DD-PBE0 on HSE06 geometries predicts that a H(i)-Ti(Hf) pair in ferroelectric orthorhombic HfO2 (charge -3, spin 1, about C1 symmetry, nucleus: Ti with 7 O at 2.18 to 2.41 Å, part of the defect and with the most spin) (remark: transition-metal guests' couplings missed their lab check; much of the isotropic part may be the PAW potential's error; the electron may be partly the host's own; the orbital term is left out, and may be large) has a ⁴⁷Ti isotropic hyperfine coupling constant of 40.4 MHz.
ωB97M-V/SMD//B3LYP-D4 predicts that the first intermediate in the aqueous oxidation of the Si-Si bond of SiH2(OH)-SiH3 (a cluster model of silicon) by H2O2 with HCl (3 further explicit waters, etchant at 1 mol/L, its parts already together, multistep oxidation; at this point: adduct) has a Wiberg bond index (WBI) for the Si-Si bond to the departing group of 0.98, an IAO atomic charge at the Si centre of 0.79 e and a net atomic charge of the leaving Si from IAO population analysis of 0.35 e.
r2SCAN gives a V(Be)-F(O) pair in bromellite (BeO) (charge -1, atom: O with 3 Be at 1.54 to 1.55 Å, 1.8 Å from the defect) a QTAIM atomic charge of O in the ground state of -1.68 e and a shift in the QTAIM atomic charge of O from its value in the defect-free crystal of 0.04 e.
HSE06 gives As vacancy close to the In0.5Ga0.5As(110)/Al2O3 interface (0.6 Å into the In0.5Ga0.5As from interface 1, the upper (110) face of In0.5Ga0.5As against Al2O3, at a site bonded to 1 Al + 2 Ga + 1 In) (remark: one site in one model; this method missed its lab check) a disproportionation energy U_eff for 2 D^q → D^(q+1) + D^(q−1), q = +2 of -0.38 eV and a disproportionation energy U_eff for 2 D^q → D^(q+1) + D^(q−1), q = +1 of 0.98 eV.
r2SCAN gives (100) cleavage through a layer of substitutional La on Mo sites in Mo (Im-3m) (2.52 La per nm² or 1 per 4 primitive cells of the plane, neutral cell, cut between atomic planes 1.58 Å apart, with La in the crystal before cleaving) (remark: r2SCAN probably overstates the clean faces' magnetism) a La Bader charge of 0.47 e, a minimum La-Mo distance of 2.792 Å and an elongation along the sheet normal of 0.14 Å.
HSE06 on r2SCAN geometries gives heavily zinc-doped InAlP2 (P-4m2) with 12.5% aluminum-site substitution (1.4×10²¹ cm⁻³) (ordered alloy, periodic array of neutral dopants, at the undoped r2SCAN lattice, no spin-orbit coupling) (remark: this method missed its lab check) a calculated energy gap change due to doping, between the band edges of host character of -0.030 eV.
r2SCAN+rVV10 gives a surface Cu atom (bonded to H and 9 Cu; 0.1 Å above the adsorbate-free surface's top heavy atom; one of 3 alike) beside the adsorbed product of the step H2O → OH* + H* (H2O dissociates at a bond to H) on bare Cu(111) (coverage 1.14 per nm²) (remark: the product may have lower forms) a length of the Cu–H bond of 1.74 Å, a min. Cu-Cu bond distance of 2.47 Å and a largest bond length d(Cu–Cu) of 2.57 Å.
HSE06 on r2SCAN geometries gives an O atom (bonded to 2 Ga; 2.78 Å from the defect) at interstitial H (charge -1; as H on metal; nearest metals Ga at 1.6 Å, Ga at 2.0 Å, Ga at 3.1 Å, Ga at 3.6 Å and Ga at 3.6 Å) in a-Ga2O3 (remark: such values missed their lab check; a learned potential made the glass; usually not the lowest form at this charge; the sign means little, as η is near 1) a ¹⁷O quadrupolar coupling constant C_Q of -4.90 MHz.